When the reaction HfCp(NMe2)3 → Hf(C5H5)(NMe2)2* + NMe2* (HfCp(NMe2)3 = (cyclopentadienyl)tris(dimethylamido)hafnium) on hydroxylated monoclinic HfO2(-111), with 2.3 terminal OH and 2.3 bridging OH per nm² (1.31 nm² cell, gas at 10 Pa) is calculated with transition-state theory on rev-vdW-DF2//r2SCAN+rVV10 (remark: this method missed its lab check on sticking probabilities; the product can fall back, so it assumes a further step that takes 1 s; with estimated vibrations), the log10 of the net rate per site in s⁻¹, ignoring competing reactions (150 °C) is 1.4, the log10 of the net rate per site in s⁻¹, ignoring competing reactions (250 °C) is -1.0, the log10 of the net rate per site in s⁻¹, ignoring competing reactions (350 °C) is -3.7 and the log10 of the net rate per site in s⁻¹, ignoring competing reactions (450 °C) is -5.7.